the (101) SmSF surface (space group P4/nmm) (terminated by S over F) was studied in r2SCAN, where its E_surf equals 1.04 J/m².